gas-phase reaction TaF4(NEtMe) → TaF4 + NEtMe by a collision-limit estimate on CCSD(T)//PBE0-D3(BJ) (remark: not checked against measurements) → log10 k$_{∞}$ (s⁻¹), upper bound, 200 °C -21.0, log10 k$_{∞}$ (s⁻¹), upper bound, 300 °C -13.9, log10 k$_{∞}$ (s⁻¹), upper bound, 400 °C -9.0